compound; system; functional; remark; result
amorphous Ga-Zn oxide (Ga:Zn = 2:1); "Ga atom (bonded to 4 O; 2.88 Å from the defect) at interstitial H (charge -1; as H on metal; nearest metals Ga at 1.6 Å, Ga at 2.5 Å, Ga at 2.9 Å, Ga at 3.0 Å and Ga at 3.2 Å)"; LAK on r²SCAN geometries; "such values missed their lab check; a learned potential made the glass; usually not the lowest form at this charge"; quadrupole coupling C_Q of ⁷¹Ga 13.0 MHz
amorphous In-Ga-O with In:Ga = 1:5; "Ga atom (bonded to 5 O; to 4 O without the defect; 3.57 Å from the defect) at an O vacancy with two H 3.9 and 4.1 Å away (charge 0; as two H on metals; the missing O was bonded to 3 Ga; the metals nearest to the vacant site are Ga at 2.1 Å, Ga at 2.1 Å, Ga at 2.8 Å, Ga at 2.9 Å and Ga at 2.9 Å)"; LAK on r²SCAN geometries; "such values missed their lab check; a learned potential made the glass; includes a lasting rearrangement of the glass"; quadrupole coupling C_Q of ⁷¹Ga -22.0 MHz
amorphous Ga-Zn-O with Ga:Zn = 1:1; "Ga atom (bonded to 4 O; to 5 O without the defect; 2.56 Å from the defect) at an O vacancy (charge +2; the missing O was bonded to 2 Ga and 2 Zn; nearest metals Ga at 2.2 Å, Zn at 2.4 Å, Zn at 2.5 Å, Ga at 2.6 Å and Ga at 3.2 Å)"; r2SCAN meta-GGA; "such values missed their lab check; a learned potential made the glass"; "quadrupole coupling C_Q of ⁷¹Ga 15.6 MHz; field-gradient asymmetry η 0.71"
amorphous Ga-Zn oxide (Ga:Zn = 5:1); "Ga atom (bonded to 5 O; 3.93 Å from the defect) at an O vacancy (charge 0; the missing O was bonded to 3 Ga; nearest metals Ga at 1.5 Å, Ga at 1.7 Å, Ga at 2.4 Å, Ga at 3.1 Å and Ga at 3.4 Å)"; LAK on r²SCAN geometries; "such values missed their lab check; a learned potential made the glass"; quadrupole coupling C_Q of ⁷¹Ga -27.8 MHz
amorphous In-Ga-Zn oxide (In:Ga:Zn = 1:3:2); "Ga atom (bonded to 4 O; 2.43 Å from the defect) at interstitial H (charge -1; as H on metal; nearest metals In at 1.8 Å, In at 2.3 Å, Ga at 2.4 Å, Ga at 2.7 Å and Ga at 3.1 Å)"; r2SCAN meta-GGA; "such values missed their lab check; a learned potential made the glass; usually not the lowest form at this charge; includes a lasting rearrangement of the glass"; "quadrupole coupling C_Q of ⁷¹Ga 11.6 MHz; field-gradient asymmetry η 0.69"
amorphous multicomponent oxide with In, Ga and Zn cations in a mole ratio of 1:4:1; "Ga atom (bonded to 4 O; to 5 O without the defect; 2.38 Å from the defect) at an O vacancy (charge +2; the missing O was bonded to 2 Ga and 1 Zn; nearest metals Ga at 1.6 Å, Ga at 2.4 Å, Zn at 2.7 Å, Ga at 3.0 Å and Ga at 3.5 Å)"; LAK on r²SCAN geometries; "such values missed their lab check; a learned potential made the glass; includes a lasting rearrangement of the glass"; quadrupole coupling C_Q of ⁷¹Ga -11.3 MHz
amorphous multicomponent oxide with In, Ga and Zn cations in a mole ratio of 2:1:1; "Ga atom (bonded to 5 O; 3.51 Å from the defect) at an O vacancy (charge +2; the missing O was bonded to 2 Ga and 1 Zn; nearest metals Ga at 1.8 Å, Zn at 1.9 Å, Ga at 2.7 Å, Ga at 2.7 Å and Ga at 3.4 Å)"; LAK on r²SCAN geometries; "such values missed their lab check; a learned potential made the glass"; quadrupole coupling C_Q of ⁷¹Ga 8.9 MHz
amorphous In-Ga oxide (In:Ga = 1:2); "Ga atom (bonded to 4 O; to 5 O without the defect; 2.32 Å from the defect) at an O vacancy (charge +2; the missing O was bonded to 2 In and 2 Ga; nearest metals Ga at 2.3 Å, In at 2.4 Å, Ga at 2.4 Å, In at 2.4 Å and Ga at 3.3 Å)"; r2SCAN meta-GGA; "such values missed their lab check; a learned potential made the glass"; "quadrupole coupling C_Q of ⁷¹Ga -11.7 MHz; field-gradient asymmetry η 0.53"
amorphous In-Ga-O with In:Ga = 3:1; "Ga atom (bonded to 4 O; 3.72 Å from the defect) at an O vacancy holding one H (charge +1; as H on metal; the missing O was bonded to 3 In and 1 Ga; nearest metals Ga at 1.8 Å, In at 2.2 Å, In at 2.3 Å, In at 2.8 Å and Ga at 3.4 Å)"; r2SCAN meta-GGA; "such values missed their lab check; a learned potential made the glass; the sign means little, as η is near 1"; "quadrupole coupling C_Q of ⁷¹Ga -19.3 MHz; field-gradient asymmetry η 1"
a-Ga₂O₃; "Ga atom (bonded to 4 O; to 5 O without the defect; 2.22 Å from the defect) at an O vacancy holding one H (charge +1; as H on metal; the missing O was bonded to 3 Ga; nearest metals Ga at 1.9 Å, Ga at 2.2 Å, Ga at 2.6 Å, Ga at 2.7 Å and Ga at 2.9 Å)"; LAK on r²SCAN geometries; "such values missed their lab check; a learned potential made the glass"; quadrupole coupling C_Q of ⁷¹Ga 28.6 MHz
amorphous multicomponent oxide with In, Ga and Zn cations in a mole ratio of 2:3:1; "Ga atom (bonded to 4 O; 3.83 Å from the defect) at an O vacancy holding two H (charge +2; as one H on metal and a hydroxyl; the missing O was bonded to 2 In and 2 Ga; nearest metals Ga at 1.9 Å, Ga at 2.4 Å, In at 2.5 Å, In at 3.0 Å and In at 3.4 Å)"; r2SCAN meta-GGA; "such values missed their lab check; a learned potential made the glass"; "quadrupole coupling C_Q of ⁷¹Ga -19.8 MHz; field-gradient asymmetry η 0.66"
amorphous Ga-Zn-O with Ga:Zn = 1:2; "Ga atom (bonded to 4 O; 3.21 Å from the defect) at an O vacancy (charge 0; the missing O was bonded to 1 Ga and 2 Zn; nearest metals Ga at 1.5 Å, Zn at 1.5 Å, Zn at 2.1 Å, Ga at 3.2 Å and Zn at 3.4 Å)"; HSE06 on r²SCAN geometries; "such values missed their lab check; a learned potential made the glass; the sign means little, as η is near 1"; quadrupole coupling C_Q of ⁷¹Ga 19.5 MHz